Computed values

HSE06 run on Pd3 Sc2 Sn2 in R3m, (112̄0) facet, 11.3 Å slab (remark: doubtful: it includes the strain energy of another functional's geometry) finished: surface energy = 1.3 J/m2
PET-MAD-S 1.6 (machine-learned potential) run on Ag1 Pd1 Sn4 in P4/mmm, (1 0 1) facet, 15.1 Å slab finished: surface energy = 0.5 J/m2
PBEsol run on ordered CoIn₀.₂Al₀.₈ in P4/mmm, (1 0 1) facet, 8.4 Å slab finished: surface energy = 2.6 J/m2
optB88-vdW run on TiAl3N4 in I4/mmm, (100) surface, 6.2 Å film (remark: doubtful: it includes the strain energy of another functional's geometry) finished: surface energy = 1.6 J/m2
r2SCAN run on Pd6 Sn1 Te2 in I4mm, (1 0 0) facet, 6.0 Å slab finished: surface energy = 1.0 J/m2
r2SCAN run on YP5 in P21/m, (001) surface, 5.2 Å film finished: surface energy = 1.0 J/m2
PBEsol run on double perovskite Sr₂CuWO₆, (1 0 0) facet, 5.4 Å slab finished: surface energy = 0.8 J/m2
PBEsol run on Cu3 Si1 in P6₃/mmc, (0001) facet, 10.2 Å slab finished: surface energy = 1.3 J/m2
PBEsol run on Au5 Ca6 Pd1 in Cmmm, (0 1 0) facet, 22.6 Å slab finished: surface energy = 0.7 J/m2
r2SCAN run on H2 Hf2 Pd1 in I4/mmm, (1 0 1) facet, 12.2 Å slab finished: surface energy = 2.0 J/m2
PET-OMat-S (machine-learned potential) run on As2 Fe1 Rh1 Sr1 in I4̄m2, (1 0 0) facet, 7.9 Å slab finished: surface energy = 0.9 J/m2
r2SCAN run on Ge4 Pt2 Rh1 in C2/m, (0 1 0) facet, 6.7 Å slab finished: surface energy = 1.3 J/m2
r2SCAN+rVV10 run on Sr2AuSb in Fm-3m, (110) surface, 13.7 Å film finished: surface energy = 0.7 J/m2
r2SCAN run on Au4 Ca1 In2 Mg1 in R3̄m, (112̄0) facet, 7.1 Å slab finished: surface energy = 0.8 J/m2
optB88-vdW run on SrMg2Y in P4/mmm, (110) surface, 13.9 Å film (remark: doubtful: it includes the strain energy of another functional's geometry) finished: surface energy = 0.9 J/m2
r2SCAN+rVV10 run on ScZr2Zn6 in P6/mmm, (10-10) surface, 12.8 Å film finished: surface energy = 2.0 J/m2
HSE12s run on Ag1 Al2 Mg1 Sr1 in Imm2, (0 1 0) facet, 9.0 Å slab (remark: doubtful: it includes the strain energy of another functional's geometry) finished: surface energy = 0.9 J/m2
PBEsol run on Hf2CoSn in P21/m, (100) surface, 5.4 Å film finished: surface energy = 1.5 J/m2
r2SCAN run on Nb1 Ta3 V1 in C2/m, (1 0 0) facet, 19.8 Å slab finished: surface energy = 2.7 J/m2
PET-OMat-S (machine-learned potential) run on TiCoGe in Pnma, (100) surface, 6.1 Å film finished: surface energy = 2.0 J/m2
PBEsol run on C4 N1 Zr5 in Immm, (0 1 0) facet, 9.3 Å slab finished: surface energy = 1.8 J/m2
LDA run on Mo1 O4 Zn1 in P2/c, (0 0 1) facet, 7.3 Å slab (remark: doubtful: it includes the strain energy of another functional's geometry) finished: surface energy = 1.5 J/m2
r2SCAN run on Al1 Ga1 N4 Sc2 in C2/m, (0 1 0) facet, 7.7 Å slab finished: surface energy = 2.7 J/m2
optB86b-vdW run on Ge1 Hf1 Mo1 in Pnma, (0 0 1) facet, 12.4 Å slab (remark: doubtful: it includes the strain energy of another functional's geometry) finished: surface energy = 2.4 J/m2
PET-OMat-S (machine-learned potential) run on As1 In1 Te1 Zn1 in R3m, (112̄0) facet, 4.3 Å slab finished: surface energy = 0.3 J/m2
r2SCAN run on ordered Hg₀.₆Zn₀.₄Te in Imm2, (1 0 0) facet, 4.5 Å slab finished: surface energy = 0.2 J/m2
r2SCAN run on Nb1 Ta2 in P3̄m1, (101̄0) facet, 16.1 Å slab finished: surface energy = 2.9 J/m2
PBEsol run on B1 Ga4 N1 P4 in Cm, (0 1 0) facet, 7.2 Å slab finished: surface energy = 0.7 J/m2
N12 run on ordered Ti₂Ge₀.₅Si₀.₅ in P4/mcc, (1 0 1) facet, 3.9 Å slab (remark: doubtful: it includes the strain energy of another functional's geometry) finished: surface energy = 2.3 J/m2
PBEsol run on Co1 Pt2 in I4/mmm, (1 1 0) facet, 7.6 Å slab finished: surface energy = 2.5 J/m2
r2SCAN+rVV10 run on Ni1 Ti1 in Pnma, (0 1 0) facet, 6.1 Å slab finished: surface energy = 2.7 J/m2
HSE06 run on Cu1 Ga1 N1 Sr1 in P4/nmm, (1 0 0) facet, 15.0 Å slab (remark: doubtful: it includes the strain energy of another functional's geometry) finished: surface energy = 0.9 J/m2